DFT results

compound	space group	case	method	remark	result
one W adatom at the triangular-microfaceted B step of the Rh(111) surface	-	-	RPBE	the same calculation in r2SCAN+rVV10 missed its lab check on metal adatoms; the adatom is metastable, as it's lower once it enters or rearranges the surface	adsorption energy of the adatom attached to the step from the lower terrace, free-atom reference (negative = bound) -6.840 eV
a-Al2O3 between two TaN(001) contacts (4.8 extra O/nm²)	-	O atom (bonded to 3 Al at 1.76 to 1.80 Å; bonded to the added Al; 2.0 Å into the amorphous Al2O3 from the electrode's outer plane) at Al on Ta's site (0.3 Å outside the electrode's outer plane) in a stack	LAK ΔSCF on r²SCAN geometries	atoms' shifts narrowly missed their lab check; one small model of the interface; the stack has a lower, rebuilt form; the oxide's binding energies are probably too high	O 1s core-level binding energy referenced to E_F and calibrated against one experimental peak 532.58 eV
an In dangling bond (backed by two As and one O) near the interface of HfO2 on In-terminated InAs(001)	-	0.3 Å into the InAs from interface 1, the upper cation-terminated (001) face of InAs against HfO2, total charge 0, reaction: In• + HF → In-F + H	LC-ωPBE	one path at one site in one model; the start was held apart, and is no minimum; the released atom ends up bonded, not free; the path dips below its start; not checked against measurements	energy of the initial state with respect to the neutral dangling bond plus free HF -0.04 eV
Ru substituting for one Si atom at a depth of 0.5 Å in Si-terminated tetragonal MoSi2(112)	-	-	BEEF-vdW on rescaled rev-vdW-DF2 geometries	the same calculation in rev-vdW-DF2 missed its lab check on pure metals; metastable, as a structure with a displaced host atom lies lower	substitutional formation energy E_form (Ru supplied by solid ruthenium, Si removed to solid silicon) 0.79 eV; energy of segregation from the corresponding site 4.4 Å deep to this site (negative if favorable) -1.73 eV
diamond-cubic C Σ17 (530)/[001] symmetric tilt GB	-	-	HSE06 hybrid DFT	from thin grains and few k-points, so it can be tenths of an eV off	theoretical Eg 4.85 eV; highest occupied level relative to the bulk valence band maximum -0.18 eV; lowest unoccupied level relative to the bulk CBM -0.69 eV
defect complex of an oxygen vacancy and an added nitrogen atom near the a-HfO2/a-In2O3 heterointerface	-	d_int = 5.4 Å (in a-HfO2, from interface #1)	HISS	one site in one model; a nearby site is lower; a lower state of another sort isn't counted; a lower structure may be missing; not checked against measurements	N binding energy with E_F at the conduction band edge of a-In2O3 (free-atom reference, positive = bound) 4.98 eV
Sc_Al–O_N complex at the 180° domain wall lying in the (10-10) plane of wurtzite AlN	-	IDB* zigzag wall, q = +1, defect sites (0.333, 0.667, 0) and (0.333, 0.667, 0.5) in the paraelectric reference cell, 93 Å² of wall per defect, wall kept planar as it moves	HSE06 on r²SCAN+rVV10 geometries	not checked against measurements	barrier to domain-wall motion in the defect-free reference, same wall area 3.071 eV
vacancy on an O site in a stack of amorphous HfO2 with TaN(001) electrodes on both sides	-	N = 8.0×10¹³ cm⁻², a-HfO2 site coordinated to 3 Hf, 3.8 Å from the electrode's outermost plane at interface 1	HSE06 hybrid DFT	one site in one model; only its sign was checked against measurements	change in n-type Schottky barrier height, ΔSBH_n (positive with rising EWF) -0.05 eV
Mo(PhEt)2 adsorbed on Mo(110)	-	PhEt: ethylbenzene	r²SCAN+rVV10//rev-vdW-DF2	the same calculation in rev-vdW-DF2 missed its lab check	E_ads (negative if bound) -2.51 eV; formation energy relative to Mo(s), CH4(g) and H2(g) 15.97 eV
amorphous 2:1:1 indium-gallium-zinc oxide	-	Zn atom (bonded to 4 O; 3.50 Å from the defect) at interstitial H (charge +1; as a hydroxyl; nearest metals In at 2.6 Å, In at 2.8 Å, Ga at 2.8 Å, In at 2.9 Å and Ga at 3.1 Å)	HSE06 on r²SCAN geometries	such values missed their lab check; a learned potential made the glass; the sign means little, as η is near 1	nuclear quadrupole coupling constant C_Q of ⁶⁷Zn -21.1 MHz
amorphous Al2O3 with 7.2 OH per nm²	-	inhibitor layer of trimethylamine (bound by NMe3 → NMe3*), 1.11 nm² cell	rev-vdW-DF2//r²SCAN+rVV10	r2SCAN+rVV10 missed its lab check on layers' densities and losses; another form might fill its gaps; one patch of a glass that a learned potential made; the slab has a lower form; this layer may not form	saturation coverage, until sites run out or further molecules gain over 0.5 eV less than the first 0.9 molecules per nm²
otherwise clean Si(001)-2×1	-	reaction SiH2Cl* → SiHCl* + H* (decomposition of an adsorbed fragment; the group's H moves to a surface Si atom that is three or more bonds from its site, and its Si atom bonds to a surface Si atom that is two bonds from its site) at the two atoms of one dimer (Si-SiH2Cl and Ge-Cl), 2.36 nm² cell	rev-vdW-DF2//r²SCAN+rVV10	not checked against measurements; a bare dimer is flat rather than buckled in some state	ΔE_rxn -0.31 eV; E_rxn to the product, at the best site located -0.73 eV
HfCl4 + AlH(CH3)2 → HfHCl3 + Al(CH3)2Cl (gas-phase ligand exchange)	-	-	collision-limit rate theory on PBE0-D3(BJ)//ωB97X-D3(BJ)	not checked against measurements; no saddle was found, and the real rate may be far lower	log10 of the upper-bound bimolecular rate constant in cm³/(molecule·s) at 100 °C (high-pressure limit) -12.6; log10 of the upper-bound bimolecular rate constant in cm³/(molecule·s) at 200 °C (high-pressure limit) -11.8; log10 of the upper-bound bimolecular rate constant in cm³/(molecule·s) at 300 °C (high-pressure limit) -11.2; log10 of the upper-bound bimolecular rate constant in cm³/(molecule·s) at 400 °C (high-pressure limit) -10.8
gas-phase electron-impact dissociative ionization e + SnHI3 → SnI3⁺ + H + 2e	-	-	ωB97M-V//ωB97X-D3(BJ)	not checked against measurements	0 K thermochemical threshold energy 10.43 eV
CoSi2	Fm-3m	V_Co	r²SCAN + defect scattering theory	not checked against measurements	residual resistivity per atomic percent in the dilute limit 11.5 μΩ cm per at.%
clean NiSi(010) (Pnma setting, b the shortest axis)	-	S atom (bonded to C, and to Si and Ni of the surface) of intact adsorbed COS, adsorbate coverage of 0.89 per nm²	r²SCAN on r²SCAN+rVV10 geometries	the thin slab distorts; the surface is metastable, as it has a lower form	ground-state Bader charge of S -0.33 e; Q_Bader of S (final state, incl. core-hole charge) -0.33 e; change in adsorbate Bader electron population from the ground state to the core-hole state (overestimates electron transfer) 0.80